Simulation summary

DFT (r2SCAN) gives the hafnium oxide HfO2 (P21/c) (laterally constrained uniaxial deformation normal to (100), baddeleyite structure, a < b < c, monoclinic angle β = 100°) (remark: past the first instability in r2SCAN) a d(Hf–O) of the most stretched bond at tensile strain ε = 12% of 2.482 Å and a d(Hf–O) of the most stretched bond at tensile strain ε = 12.4% of 2.519 Å.

transition-state theory on rev-vdW-DF2//r2SCAN+rVV10 predicts that the etch step (*O)SiF3 + H2O(g) → *OH + SiF3(OH)(g) (H2O breaking the last Si-O back bond; once the site has reacted with 2 HF) on α-cristobalite SiO2(101) with 4.9 single silanols per nm² (1.63 nm² cell) (remark: r2SCAN+rVV10 missed its lab check on barriers) has a log10 of the rate per empty site in s⁻¹ for gas-phase reactant at 1 Torr crossing the barrier at 25 °C of -9.2, a log10 of the rate per empty site in s⁻¹ for gas-phase reactant at 1 Torr crossing the barrier at 250 °C of -4.6, a log10 of the rate per empty site in s⁻¹ for gas-phase reactant at 1 Torr crossing the barrier at 600 °C of -2.0, a log10 of the unimolecular rate constant in s⁻¹ at 25 °C, adsorbed state to transition state of -7.8, a log10 of the unimolecular rate constant in s⁻¹ at 250 °C, adsorbed state to transition state of 0.9 and a log10 of the unimolecular rate constant in s⁻¹ at 600 °C, adsorbed state to transition state of 5.6.